Simulation summary

Formula & Case & Method & Remark & Result \\
\hline
gaseous SiEt(OMe)2 & name: ethyldimethoxosilicon & ωB97M-V without VV10//ωB97X-D3(BJ) & - & dipole moment 1.05 D \\
antipolar orthorhombic (Pbca) Hf0.5Zr0.5O2 where Al occupies 6.25% of the cation sites and the O sublattice has 1.56% compensating and 1.56% uncompensated vacancies & zero external stress, random alloy modelled by one Hf15Zr15Al2O62 SQS & DFT (LDA) & not checked against measurements & shortest edge of the pseudocubic cell 4.950 Å; middle edge of the pseudocubic cell 4.997 Å; longest edge of the pseudocubic cell 5.162 Å \\
Zr(N(CH3)2)2Cp adsorbed on Si-terminated ZrSi2(021) (axes c < a < b) & - & rev-vdW-DF2 & this method missed its lab check & formation energy (against Zr(s), CH4(g), NH3(g) and H2(g)) 5.23 eV \\
pristine TiN(100) & reaction Ru(EtCp)(dmpd) → Ru(EtCp)* + dmpd* (Ru(EtCp)(dmpd) = (2,4-dimethylpentadienyl)(ethylcyclopentadienyl)ruthenium) at a full inhibitor layer of ethanol (bound by EtOH → C2H5O* + ½ H2; 6.7 per nm²), 1.78 nm² periodic slab, gas held at 10 Pa & transition-state theory on r2SCAN+rVV10 & not checked against measurements; a surface atom is drawn up, over an unknown barrier; from a constrained structure, not a true saddle; the final products' energy is unknown; with estimated vibrations & log10 of the net rate per site in s⁻¹, ignoring competing reactions (150 °C) -80.7; log10 of the net rate per site in s⁻¹, ignoring competing reactions (250 °C) -65.6; log10 of the net rate per site in s⁻¹, ignoring competing reactions (350 °C) -55.3 \\
Cu (fcc) sigma-7 (321)[-111] symmetric tilt grain boundary with Cl solute & substitutional at a Cu site 1.4 Å from the GB plane, one solute per 0.96 nm² & DFT (r2SCAN) & this method missed its lab check; the solute relaxes over 1 Å off that site & segregation energy from a substitutional site in bulk Cu (negative if bound) -0.79 eV \\
gas-phase reaction GaMe3(PH3) → GaMe3 + PH3 & - & CCSD(T)//PBE0-D3(BJ) & - & bond dissociation enthalpy at 298 K 29.0 kJ/mol \\
Si(110), with one H on each top Si atom, after adsorbing 1.6 HCl per nm² & 1.25 nm² cell & HSE06//r2SCAN+rVV10 & a rebuilt layer, which a real surface needn't reach; r2SCAN+rVV10 missed its lab check on level shifts & highest occupied level of the slab's upper half (relative to vacuum) -5.44 eV; lowest unoccupied level of the slab's upper half (relative to vacuum) -3.74 eV \\
In-Zn-O in the amorphous phase (In:Zn at. ratio 1:3) & Zn atom (bonded to 4 O; 3.81 Å from the defect) at an O vacancy holding two H (charge 0; as two H on metals; the missing O was bonded to 2 In and 2 Zn; nearest metals Zn at 1.9 Å, Zn at 2.3 Å, In at 2.4 Å, In at 2.6 Å and Zn at 2.7 Å) & HSE06 on r2SCAN geometries & such values missed their lab check; a learned potential made the glass; includes a lasting rearrangement of the glass & quadrupole coupling C_Q of ⁶⁷Zn 25.3 MHz \\
a-Al2O3 with chemisorbed Mo(NtBu)2(NMe2) (OH: 7.2 nm⁻², bound through O, formed from Mo(NtBu)2(NMe2)2 + O-H* with HNMe2 released) & reaction Mo(NtBu)2(NMe2)* + H2 → MoH(NtBu)2* + HNMe2, surface cell area 2.22 nm² & optB88-vdW//r2SCAN+rVV10 & not checked against measurements; one patch of a glass that a learned potential made; the precursor's own reaction is doubtful; the slab has a lower form & activation barrier (from the adsorbed state) 1.33 eV; transition-state energy (relative to the separated reactants) 1.23 eV; reaction energy (from the separated reactants to the adsorbed products) 0.20 eV; reaction energy (from the separated reactants to the separated products) 1.48 eV; desorption energy of the gaseous product 1.29 eV \\
Ag_i in amorphous SiO2 & charge state q = +1, arithmetic mean over cells & DFT (r2SCAN) & a learned potential made the glass & Bader charge of Ag (at the start of migration) 0.77 e; net spin moment (at the start of migration) 0 μB; distance from Ag to its nearest atom (at the start of migration) 2.39 Å; strain energy of the glass (at the start of migration) 0.33 eV \\
amorphous Ga-Zn oxide (Ga:Zn = 1:1) & H that isn't a hydroxyl's at an O vacancy holding one H (charge 0; with one electron trapped on metals) & DFT (r2SCAN) & not checked against measurements; a learned potential made the glass; such forms are almost never the stable ones; some sites may ionize in a larger cell & isotropic ¹H hyperfine coupling (mean over 19 sites) 60 MHz; isotropic ¹H hyperfine coupling (lowest of 19 sites) 3 MHz; isotropic ¹H hyperfine coupling (highest of 19 sites) 267 MHz; scatter (1σ) of the isotropic ¹H hyperfine coupling (over 19 sites) 68 MHz; isotropic ¹H hyperfine coupling (mean over the 4 sites where it's bonded to 2 Ga) 91 MHz; isotropic ¹H hyperfine coupling (mean over the 9 sites where it's bonded to 1 Ga and 1 Zn) 69 MHz \\
unsupported MgO(110) film (NaCl structure, Fm-3m, 10 cation layers) & after in-plane lattice relaxation, areas referred to the as-cut slab, bare surfaces & r2SCAN+rVV10 & not checked against measurements & spacing between cation layers 1 and 2 (counted from the surface, mean of both faces) 1.277 Å; spacing between cation layers 2 and 3 (counted from the surface, mean of both faces) 1.591 Å; spacing between cation layers 3 and 4 (counted from the surface, mean of both faces) 1.448 Å; spacing between cation layers 4 and 5 (counted from the surface, mean of both faces) 1.505 Å; spacing between cation layers 5 and 6 (counted from the surface, mean of both faces) 1.474 Å \\
amorphous phase of In-Ga-Zn-O with 1:3:2 cation stoichiometry & O atom (bonded to 2 In and 1 Ga; 2.90 Å from the defect) at an O vacancy holding two H (charge +2; as one H on metal and a hydroxyl; the missing O was bonded to 2 In and 1 Ga; nearest metals Ga at 1.9 Å, In at 2.1 Å, In at 2.2 Å, Ga at 3.2 Å and Ga at 3.2 Å) & DFT (r2SCAN) & not checked against measurements; a learned potential made the glass; without the cell's charged background, about 0.2 eV higher per unit of positive charge; with the core hole its sign may differ & initial-state O 1s binding-energy shift (relative to its element's mean in the defect-free film) -0.38 eV; initial-state O 1s binding-energy shift (relative to the same atom without the defect) 0.12 eV \\
Al0.67Sc0.33N (wurtzite), Ga content 16.7% of cation sites & zero external stress, random alloy modelled by one Al24Sc16Ga8N48 SQS & DFT-PBEsol & - & static permittivity perpendicular to c (at fixed strain) 10.31; static permittivity along c (at fixed strain) 13.91 \\
t-Hf0.5Zr0.5O2:B (P42/nmc) with 6.25% B on the cation sublattice and 1.56% charge-compensating V_O on the O sublattice & zero external stress, random alloy modelled by one Hf15Zr15B2O63 SQS & r2SCAN+rVV10 & this method missed its lab check; the tetragonal cell is distorted, and is tetragonal only on average & mean static permittivity (at fixed strain) 27.5; lowest principal static permittivity (at fixed strain) 23.6; middle principal static permittivity (at fixed strain) 27.7; highest principal static permittivity (at fixed strain) 31.3 \\
dissociation of adsorbed SiClI2 into adsorbed SiI2 and Cl on Si/Ti-terminated C54 TiSi2(131) (a < b < c setting) & - & harmonic transition-state theory on optB88-vdW//rev-vdW-DF2 & the same calculation in rev-vdW-DF2 missed its lab check on barriers; no saddle, and the path may rise further & log10 of the forward rate constant in s⁻¹ (200 °C) 11.4; log10 of the forward rate constant in s⁻¹ (300 °C) 11.5; log10 of the forward rate constant in s⁻¹ (400 °C) 11.6; log10 of the backward rate constant in s⁻¹ (300 °C, per site at unit coverages) 7.6 \\